Relaxed structures from a DFT study of the aqueous cleavage of the Si-H bond of Si(SiH3)3-H (a cluster model of silicon) by OH⁻; no further explicit waters

They can include metastable forms and fragments. Learned potentials proposed many of the starting structures.

The reactants' complex (11 H, 1 O and 4 Si atoms, charge -1, singlet), relaxed in B3LYP-D4 in a continuum of water:
16
pbc="F F F"
Si 2.319 -1.29 0.366
Si 0.069 -0.694 0.664
Si -1.122 -1.202 -1.292
Si -0.049 1.584 1.21
H -0.495 -1.491 1.791
O -2.398 2.565 -1.707
H 3.111 -1.009 1.593
H 2.448 -2.736 0.044
H 2.899 -0.506 -0.757
H -2.567 -0.89 -1.145
H -0.985 -2.653 -1.595
H -0.574 -0.433 -2.439
H 0.671 1.83 2.489
H 0.595 2.396 0.147
H -1.457 2.032 1.373
H -2.466 2.497 -0.744

The products' complex (11 H, 1 O and 4 Si atoms, charge -1, singlet), relaxed in B3LYP-D4 in a continuum of water:
16
pbc="F F F"
Si -0.747 -1.834 -0.099
Si -1.068 0.487 0.256
Si -0.215 0.824 2.442
Si 0.541 1.549 -1.12
H 1.589 -1.3 -3.093
O -2.573 0.98 0.036
H -1.139 -2.264 -1.473
H 0.671 -2.252 0.099
H -1.57 -2.651 0.843
H -0.181 2.266 2.828
H -1.031 0.132 3.485
H 1.18 0.311 2.579
H 0.28 1.355 -2.576
H 0.571 3.025 -0.893
H 1.922 1.048 -0.857
H 1.768 -1.676 -2.456

An intermediate (11 H, 1 O and 4 Si atoms, charge -1, singlet), relaxed in B3LYP-D4 in a continuum of water:
16
pbc="F F F"
Si -0.748 -0.387 1.903
Si 0.948 -0.33 -0.389
Si 0.684 1.954 -0.002
Si -0.981 -1.278 -1.293
H 1.736 -1.128 0.587
O 2.156 -0.438 -1.651
H -0.086 0.215 3.133
H -2.162 0.138 2.086
H -0.931 -1.815 2.389
H 1.185 2.377 1.338
H -0.752 2.342 -0.088
H 1.405 2.834 -0.983
H -0.87 -1.646 -2.745
H -2.121 -0.322 -1.205
H -1.392 -2.535 -0.605
H 1.928 0.018 -2.476
